r²SCAN run on Si(100)-(2×1):H surface (initially one H per dimer atom) with HCl added at a coverage of 0.8 nm⁻², recoil ejection of SiH2 from the surface, kick along the outward normal to the group SiH2 as a whole, which has 2 Si-Si bonds to the surface and whose Si lies 1.78 Å below the highest atom, 1.18 nm² cell at 0 K (remark: Bader's method divides the host's own bonds unreliably) finished: QTAIM charge of the kicked Si atom prior to the kick = 1.26 e, average Bader charge on the bonded Si neighbours prior to recoil = 0.01 e